Calculated properties

DFT (r2SCAN) run on Fe6PdCuAl8 in P4/mmm finished: calculated band gap = 0.00 eV
r²SCAN+rVV10 run on CuNiFeS₄ in C2/m finished: calculated band gap = 0.00 eV
r²SCAN+rVV10 run on Y2BiO5 in P21/c finished: calculated band gap = 1.32 eV
DFT (r2SCAN) run on Nd₂Tb₄O₉ in P2/m (remark: 4f levels left out) finished: calculated band gap = 4.19 eV
r²SCAN+U run on In₂CrO₃ in Cm finished: calculated band gap = 0.00 eV
hybrid DFT (HSE06) run on Nb₂VS₄ in Pmmn finished: calculated band gap = 0.00 eV
DFT-PBEsol run on NaFe₄N₄ in I4/m finished: calculated band gap = 0.00 eV
DFT (r2SCAN) run on Zn₃AlCrN₄ in P1 finished: calculated band gap = 0.00 eV
DFT (r2SCAN) run on Zr₅Al₃C₂ in Pmmn finished: calculated band gap = 0.00 eV
DFT (r2SCAN) run on ZrTi2Si in I41/amd finished: calculated band gap = 0.00 eV
hybrid DFT (HSE06) run on CsRbSrSi₄ in P2₁3 finished: calculated band gap = 2.33 eV
G0W0 with spin-orbit coupling run on lead fluoride (PbF₂) in Fm3̄m finished: calculated band gap = 6.73 eV [experiment: band gap = 5.0 eV (cubic)]
hybrid DFT (HSE06) run on PbBr2 in Fm-3m finished: calculated band gap = 3.64 eV [experiment: PbBr2 (Pnma): band gap = 4.23 eV (from exciton spectrum)]
hybrid DFT (HSE06) run on CrO in P42/mmc finished: calculated band gap = 2.81 eV
hybrid DFT (HSE06) run on LiMg₂AlTe₄ in I4̄2m finished: calculated band gap = 3.32 eV
hybrid DFT (HSE06) run on Na₂Li₂AgCl₅ in Immm finished: calculated band gap = 4.27 eV
DFT (r2SCAN) run on zinc oxide (ZnO) in P6₃/mmc finished: calculated band gap = 0.68 eV [experiment: ZnO (hexagonal, P63mc): band gap = 3.3 eV]
DFT (r2SCAN) run on Na₃TbHfO₅ in P2/c (remark: 4f levels left out) finished: calculated band gap = 4.88 eV
r²SCAN+U run on SrMnO2 in P3m1 finished: calculated band gap = 2.24 eV
G₀W₀@HSE06 with spin-orbit coupling run on Sr₂Bi₂O₇ in Imma, start: HSE06 finished: calculated band gap = 2.32 eV
hybrid DFT (HSE06) run on La₂MoO₅ in P4/m finished: calculated band gap = 1.51 eV
hybrid DFT (HSE06) run on LiScBeP2 in P3m1 finished: calculated band gap = 0.62 eV
hybrid DFT (HSE06) run on MgSO3·5H2O in P1 finished: calculated band gap = 6.37 eV
DFT (r2SCAN) run on BaIn2ZrSe6 in P-1 finished: calculated band gap = 0.00 eV
hybrid DFT (HSE06) run on Hf₃O₄H₄ in I4/mmm finished: calculated band gap = 0.09 eV
hybrid DFT (HSE06) run on Y2O2(CN2) in Fmmm finished: calculated band gap = 3.67 eV
DFT (r2SCAN) run on LaAlO3 in I4/mcm finished: calculated band gap = 4.06 eV [experiment: LaAlO3 (perovskite): band gap = 5.6 eV (d-state bandgap)]
DFT (r2SCAN) run on Fe2OsAl in P42/mmc finished: calculated band gap = 0.00 eV
DFT (r2SCAN) run on ZrNb₃Mn₈ in P3m1, non-spin-polarized finished: calculated band gap = 0.00 eV
DD-r²SCANH with spin-orbit coupling run on Na₁₅Sn₄ReO₁₈F₂ in P2 finished: calculated band gap = 2.80 eV
an optimally tuned hybrid with spin-orbit coupling run on orthorhombic perovskite YGaO₃ finished: calculated band gap = 6.55 eV
DFT (r2SCAN) run on Fe₃Al₃Ge₄ in Im3̄m finished: calculated band gap = 0.00 eV